Simulation summary

According to HSE06, the (10-10) surface of MgY3N (R-3c) (3.9 Å film) (remark: doubtful: it includes the strain energy of another functional's geometry) has a surface energy per unit area of 1.1 J m-2.
At the r2SCAN level, a (11$\bar{2}$0)-oriented surface of BeK$_4$P$_2$ (R$\bar{3}$m) (t$_{film}$ = 5.5 Å) shows a surface energy per unit area of 0.3 J m-2.
According to PBEsol, a (101)-oriented surface of As$_2$Ta (I4/mmm) (t$_{film}$ = 9.5 Å) has a surface energy per unit area of 0.9 J m-2.
According to PBEsol, a (010)-oriented surface of CuInY$_4$ (P2$_1$/m) (t$_{film}$ = 3.5 Å) has a surface energy per unit area of 1.2 J m-2.
At the PET-MAD-S 1.6 (machine-learned potential) level, the (10-10) surface of ScHfP2 (R-3m) (6.4 Å film) shows a surface energy per unit area of 2.1 J m-2.
At the PBEsol level, a (10$\bar{1}$0)-oriented surface of CuPbY (P6$_3$mc) (t$_{film}$ = 7.9 Å) shows a surface energy per unit area of 1.4 J m-2.
At the PBEsol level, a (100)-oriented surface of PbTe$_3$ (P4/nmm) (t$_{film}$ = 11.2 Å) shows a surface energy per unit area of 0.3 J m-2.
At the HISS level, the (100) surface of CdHg2Zn2Se5 (I-4m2) (4.2 Å film) (remark: doubtful: it includes the strain energy of another functional's geometry) shows a surface energy per unit area of 0.2 J m-2.
According to N12, a (001)-oriented surface of Ca$_3$N$_3$Ta (Cmcm) (t$_{film}$ = 5.1 Å) (remark: doubtful: it includes the strain energy of another functional's geometry) has a surface energy per unit area of 0.7 J m-2.
At the PBEsol level, a (001)-oriented surface of ordered Ba$_{0.5}$Sr$_{0.5}$ (Fd$\bar{3}$m) (t$_{film}$ = 9.6 Å) shows a surface energy per unit area of 0.4 J m-2.
According to PBEsol, a (100)-oriented surface of As$_5$HfLa$_4$ (I4) (t$_{film}$ = 18.8 Å) has a surface energy per unit area of 1.0 J m-2.
At the HSE06 level, a (001)-oriented surface of Ca$_2$Na$_3$O$_6$Ta (Fddd) (t$_{film}$ = 9.8 Å) shows a surface energy per unit area of 1.0 J m-2.